Computed values

[PBEsol (partly with r2SCAN force constants) + T-matrix and Boltzmann transport] ZnInGaO4 [R3m], Al on In's site, ordered model, neutral, averaged over directions (remark: the same calculation in r2SCAN missed its lab check; the real, disordered material conducts heat much less well): lattice thermal conductivity at 300 K (1e17 defects/cm³) = 23.2 W/(m K), lattice thermal conductivity at 300 K (1e18 defects/cm³) = 23.2 W/(m K), lattice thermal conductivity at 300 K (1e19 defects/cm³) = 23.0 W/(m K), lattice thermal conductivity at 300 K (1e20 defects/cm³) = 21.5 W/(m K), lattice thermal conductivity at 300 K (1e21 defects/cm³) = 15.1 W/(m K)
[DFT-r2SCAN] dinickel silicide [Pnma], substitutional Ti on the Ni site (TiNi), 4c Ni position, closest atom Si at 2.32 Å (remark: not checked against measurements): formation energy relative to that of Ti's most stable site (extreme Ni-rich limit, where a native defect costs no energy) = 1.41 eV, formation energy relative to that of Ti's most stable site (extreme Si-rich limit, where a native defect costs no energy) = 0.00 eV, formation energy relative to that of Ti's most stable site (chemical potentials midway between their two extremes) = 0.00 eV